First-principles data

elementary step SiF₃CH₃* → SiF₂CH₃* + F* on the Si-terminated (011) surface of MnP-type RhSi (axes b < a < c) | rev-vdW-DF2 | Si-F distance in the transition state (breaking bond): 1.78 Å | magnitude of the transition state's imaginary frequency (rigid slab): 155 cm-1 | net Bader charge on the adsorbate in the transition state: -0.30 e | zero-point correction to the forward barrier: -0.02 eV
SiCl₂F₂(ads) → SiCl₂F(ads) + F(ads) on Si-terminated PtSi(011) (axes b < a < c) | rev-vdW-DF2 | Si-F distance in the transition state (breaking bond): 1.78 Å | magnitude of the transition state's imaginary frequency (rigid slab): 129 cm-1 | net Bader charge on the adsorbate in the transition state: -0.50 e | zero-point correction to the forward barrier: -0.05 eV
reaction SiF2I* → SiFI* + F* on Si-terminated ZrSi2(021) (axes c < a < b) | rev-vdW-DF2 | Si-F distance in the transition state (breaking bond): 2.04 Å | magnitude of the transition state's imaginary frequency (rigid slab): 157 cm-1 | net Bader charge on the adsorbate in the transition state: -0.87 e | zero-point correction to the forward barrier: -0.04 eV
the reaction SiHF3* → SiHF2* + F* on Ir(111) | rev-vdW-DF2 (remark: it probably has a faster way to split) | Si-F distance in the transition state (breaking bond): 1.72 Å | magnitude of the transition state's imaginary frequency (rigid slab): 168 cm-1 | net Bader charge on the adsorbate in the transition state: -0.22 e | zero-point correction to the forward barrier: -0.03 eV
surface reaction SiHF₃_ads → SiHF₂_ads + F_ads on NiSi(010) terminated by both Ni and Si atoms (axis convention b < a < c) | rev-vdW-DF2 (remark: the saddle has no imaginary mode on a rigid slab) | Si-F distance in the transition state (breaking bond): 1.99 Å | net Bader charge on the adsorbate in the transition state: -0.61 e | zero-point correction to the forward barrier: -0.03 eV
the reaction SiHF3* → SiHF2* + F* on Si-terminated hexagonal MoSi2(10-11) | rev-vdW-DF2 | Si-F distance in the transition state (breaking bond): 1.81 Å | magnitude of the transition state's imaginary frequency (rigid slab): 149 cm-1 | net Bader charge on the adsorbate in the transition state: -0.38 e | zero-point correction to the forward barrier: -0.04 eV
the reaction SiF2CH3* → SiFCH3* + F* on Si-terminated IrSi(011) (axes b < a < c) | rev-vdW-DF2 | Si-F distance in the transition state (breaking bond): 2.05 Å | magnitude of the transition state's imaginary frequency (rigid slab): 82 cm-1 | net Bader charge on the adsorbate in the transition state: 0.04 e | zero-point correction to the forward barrier: -0.01 eV
SiF₂CH₃* → SiFCH₃* + F* on the Si-terminated TaSi₂(10-12) surface | rev-vdW-DF2 (remark: the saddle has no imaginary mode on a rigid slab) | Si-F distance in the transition state (breaking bond): 2.14 Å | net Bader charge on the adsorbate in the transition state: -0.70 e | zero-point correction to the forward barrier: -0.03 eV
bond scission of adsorbed SiF₄ that gives SiF₃* and F* on molybdenum (110) | rev-vdW-DF2 (remark: the saddle is mainly another motion than the bond's breaking) | Si-F distance in the transition state (breaking bond): 1.62 Å | magnitude of the transition state's imaginary frequency (rigid slab): 81 cm-1 | net Bader charge on the adsorbate in the transition state: -0.36 e | zero-point correction to the forward barrier: -0.03 eV
reaction SiFN(CH₃)₂(a) → SiN(CH₃)₂(a) + F(a) on δ-Ni₂Si(100), Ni termination, b < a < c axis convention | rev-vdW-DF2 | Si-F distance in the transition state (breaking bond): 2.38 Å | magnitude of the transition state's imaginary frequency (rigid slab): 136 cm-1 | net Bader charge on the adsorbate in the transition state: -0.31 e | zero-point correction to the forward barrier: -0.04 eV
bond scission of adsorbed SiF₂(CH₃)₂ that gives SiF(CH₃)₂* and F* on tungsten (110) | rev-vdW-DF2 (remark: DFT didn't follow the whole path) | Si-F distance in the transition state (breaking bond): 1.70 Å | magnitude of the transition state's imaginary frequency (rigid slab): 142 cm-1 | net Bader charge on the adsorbate in the transition state: -0.22 e | zero-point correction to the forward barrier: -0.02 eV